## wurtzite AlN in P63mc
QSGW with the vertex results
band gap by QSGW with the vertex: 6.62 eV
least direct gap by QSGW with the vertex: 6.62 eV
expt.: band gap 6.2 eV (2H, 300 K), band gap 6.23 eV (wurtzite, direct)

## sulvanite Cu$_{3}$VS$_{4}$ in P$\bar{4}$3m
HSE results
computed least direct gap: 2.37 eV

## Bi7 Cu1 O32 V8 in P1
HSE results
computed band gap: 0.87 eV

## Pd4 Si2 Y1 in P4$_{2}$/mnm
r²SCAN results
net moment: 0.00 μB/atom

## Ba3(PO4)2 in R-3m, (0001) surface
r²SCAN results
surface energy: 0.43 J/m2

## Fe1 Na1 O8 Ti3 in Cm
r²SCAN+U results
shear modulus: 77 GPa
Young's modulus: 204 GPa

## Bi8 Ge7 Ru1 Te20 in Cm
r²SCAN+rVV10 results
net moment: 0.00 μB/atom

## Na1 Se5 Sn4 in I4/m
r²SCAN+rVV10 results
shear modulus: 24 GPa
Young's modulus: 62 GPa

## thortveitite-type Ca$_{2}$As$_{2}$O$_{7}$(11$\bar{1}$) surface in C2/m
r²SCAN results
remark: perhaps lowered by a distortion
surface energy: 0.75 J/m2

## Mg1 N6 Ti5 in C2/m
r²SCAN results
remark: 100% if the elements aren't told apart
share of the equilibrium shape on its main form of face: 67 %

## Al1 In1 Se4 Zn1 in I$\bar{4}$
r²SCAN results
volume: 26.0 Å³/atom

## Pt1 Si31 Ti16 in C2
r²SCAN results
volume: 14.1 Å³/atom